ordered InSb0.75P0.25 (P-43m) | MACE-MPA-0+D3(BJ) (machine-learned potential) | compression modulus: 48 GPa